Calculated properties

Within r2SCAN+rVV10, HfAs$_{2}$S$_{2}$(0001) in P-3m1, trigonal is found to have a γ$_{surf}$ of 0.15 J m⁻².
Within r²SCAN, the (102) surface of MoSi2 in Pnma is found to have a γ$_{surf}$ of 2.13 J m⁻².
Within r²SCAN, GaPdLi(11-20) in P-3m1, trigonal is found to have a γ$_{surf}$ of 1.09 J m⁻².
Within r2SCAN+rVV10, SnZn$_{2}$SiAs$_{4}$(001) in I-42m, tetragonal is found to have a γ$_{surf}$ of 0.75 J m⁻².